Formula	Space group	System	Theory	Result
Y2Pt2Sn	P4/mbm	(100) surface, 11.4 Å film	DFT (r2SCAN)	surface energy 1.43 J/m2
MgSc3N	Pm-3m, no. 221	point defect V(N)^{×}, calculated in a cell of 35 atoms	DFT (PBEsol)	density of states within about 0.4 eV of the Fermi level 0.963 states/eV per atom
AgCu2PS4	Pmn21, no. 31	point defect I(S) (site 2 of 3), 1/16 substitution	PBEsol+D3(BJ)	net spin moment of the cell 0.978 μB; largest spin moment on one atom 0.163 μB
Bi4As2S3	P-3m1, no. 164	point defect Te(S) (3-fold site), 1/12 substitution	r²SCAN+D3(BJ)	substitution energy 0.31 eV
IrCoCuSi	F-43m, no. 216	-	DFT (PBEsol)	density of states within about 0.4 eV of the Fermi level 0.705 states/eV per atom
BaHfS3	Cmmm	-	RS-DDH	calculated widest gap near the Fermi level 1.657 eV; calculated gap between filled and empty levels 1.657 eV
V3B2	P4/mbm, no. 127	-	hybrid DFT (HSE06)	density of states within about 0.4 eV of the Fermi level 0.259 states/eV per atom
ScWN3	P21/m	(010) surface, 5.2 Å film	DFT (r2SCAN)	electron affinity 2.98 eV